crystal & space group & functional & remark & CsPS3–CsPO3 mixing energy (Immm endmembers as reference) [meV/atom] \\
\hline
Cs2P2SO5 & Imm2 & r2SCAN+D3(BJ) & doubtful: it includes the strain energy of another functional's geometry & 41.71 \\